First-principles data

formula & symmetry & theory & remark & formation energy referenced to the P63/mmc phases of Li$_9$Ge$_4$ and Li$_9$Si$_4$ [meV/atom] \\
\hline
Li18Si7Ge & P3m1 & DFT-r2SCAN & doubtful: it includes the strain energy of another functional's geometry & 1.220 \\